DFT results

When cubic V12CoPd3 intermetallic [Fm-3, No. 202] is calculated with mBEEF (remark: doubtful: it includes the strain energy of another functional's geometry), the energy of mixing from V3Co and V3Pd in the Pm-3n structure is -0.594 meV/atom.